DFT results

Calculations on the reaction Si2H6 → SiH2(SiH3)* + H* (opening one of the surface's Si-Ge bonds) on Si0.5Ge0.5(100)-(2×1) slab with one Cl adsorbed on each atom of the surface dimers (1.22 nm² cell) with r2SCAN+rVV10 (remark: one random arrangement of the alloy) yield a Si–Ge separation at the saddle point for the bond that forms of 2.92 Å, a H–Si separation at the saddle point for the bond that forms of 1.58 Å, a d_TS(Si–H) of the bond cleaved in the reaction of 1.64 Å, a d_TS(Ge–Si) of the bond cleaved in the reaction of 3.28 Å and a lower bound for the imaginary normal-mode frequency of the first-order saddle point of 170 cm-1.